Calculated properties

The (110) surface of Ba4 Ca2 Sr3 (C2/m) (film 12.5 angstroms in thickness) was studied in DFT (PBEsol), where its specific surface energy equals 0.43 J m⁻².

The (100) surface of Au2 Bi1 Cu2 Sn1 (I4mm) (film 8.4 angstroms in thickness) was studied in MACE-MPA-0 (machine-learned potential), where its specific surface energy equals 0.61 J m⁻².

Within sX-LDA, the (110) surface of As2 Ga1 In1 (Pmc2_1) (film 10.7 angstroms in thickness) (remark: doubtful: it includes the strain energy of another functional's geometry) is found to have a specific surface energy of 0.61 J m⁻².

The (11-20) surface of Ac1 K1 Se1 Te1 (R3m) (film 7.0 angstroms in thickness) was studied in DFT (PBEsol), where its specific surface energy equals 0.62 J m⁻².

Within DFT-LDA, the (010) surface of monoclinic Cu2SiS3 (film 5.5 angstroms in thickness) (remark: doubtful: it includes the strain energy of another functional's geometry) is found to have a specific surface energy of 0.66 J m⁻².

Within r2SCAN meta-GGA, the (11-20) surface of Ag1 Co2 Cu1 (R3m) (film 6.5 angstroms in thickness) is found to have a specific surface energy of 1.51 J m⁻².

Within DFT (PBEsol), the (001) surface of As2 Ba1 P1 (C2/m) (film 4.5 angstroms in thickness) is found to have a specific surface energy of 0.44 J m⁻².

Within MACE-MPA-0 (machine-learned potential), the (001) surface of Hf2 Ir1 (I4/mmm) (film 10.4 angstroms in thickness) is found to have a specific surface energy of 1.75 J m⁻².

Within DFT (PBEsol), the (010) surface of Ge1 Se4 Sn3 (P2/c) (film 16.6 angstroms in thickness) is found to have a specific surface energy of 0.33 J m⁻².

Within PET-OMat-S (machine-learned potential), the (100) surface of In5 Rh2 (C2/m) (film 13.2 angstroms in thickness) is found to have a specific surface energy of 0.81 J m⁻².

The (10-11) surface of Al1 Ta6 Ti8 (R-3) (film 11.8 angstroms in thickness) was studied in SG4 (remark: doubtful: it includes the strain energy of another functional's geometry), where its specific surface energy equals 2.52 J m⁻².

Within r2SCAN meta-GGA, the (010) surface of HfMoSb4 (Cm) (3.6 Å film) is found to have a specific surface energy of 0.95 J m⁻².

Within DFT-LDA, the (001) surface of Ba1 Cd1 S2 (Pnma) (film 13.8 angstroms in thickness) is found to have a specific surface energy of 0.69 J m⁻².

Within HSE06 hybrid DFT, the (11-20) surface of Ga1 Sn1 Ti4 (P-6m2) (film 9.2 angstroms in thickness) (remark: doubtful: it includes the strain energy of another functional's geometry) is found to have a specific surface energy of 1.74 J m⁻².

The (100) surface of Ir1 Rh1 W2 (I4/mmm) (film 9.7 angstroms in thickness) was studied in r2SCAN meta-GGA, where its specific surface energy equals 3.52 J m⁻².

The (110) surface of Ta5 W1 (P4/mmm) (film 9.2 angstroms in thickness) was studied in vdW-DF3-opt1 (remark: doubtful: it includes the strain energy of another functional's geometry), where its specific surface energy equals 2.72 J m⁻².